Q: What does r2SCAN+U give for mercury iron niobium oxide (HgFe2NbO6) (#2)?
A: The maximum local moment m_max is 3.91 Bohr magnetons, the net magnetization is 0.00 T and the ferromagnetic stabilization energy relative to the lowest competing magnetic order is -108 meV per magnetic atom.

Task: estimate the GGA-PBE result for potassium platinum selenide (KPt2Se3) (#166).
Answer: formation energy -0.7 eV atom⁻¹

Task: estimate the r2SCAN meta-GGA result for hafnium titanium carbide (HfTi8C) (#160).
Answer: volume per atom 17 Å3/atom

Q: What does r2SCAN meta-GGA give for tantalum cobalt boride (TaCo2B4) (#131)?
A: The volume per atom is 8 Å3/atom.